LAK on r2SCAN geometries run on low-density non-crystalline InGaZnO4 (mass density 5.53 g/cm³), In atom (bonded to 4 O; to 5 O without the defect; 3.48 Å from the defect) at interstitial H (charge +1; as a hydroxyl; nearest metals Zn at 2.6 Å, In at 2.7 Å, In at 2.8 Å, Ga at 3.2 Å and Ga at 3.2 Å) (remark: such values missed their lab check, which had only other elements; a learned potential made the glass; includes a lasting rearrangement of the glass) finished: C_Q(¹¹⁵In) = -273 MHz